According to DFT (PBEsol), the band of the symmetric As-H stretch of AsH2 bonded to Si (mixed with the Si-H stretch of SiH bonded to three Si; one mode per cell) at the reacting site after the step AsH3(g) → AsH2* + H* (at two bonded surface atoms (bare Si and bare Si)) on otherwise H-covered Si(110) (1.3 nm² cell) (remark: not checked against measurements; the product may have lower forms) has an absolute IR intensity A per cell (E-field perpendicular to the surface) of 3.9 km/mol.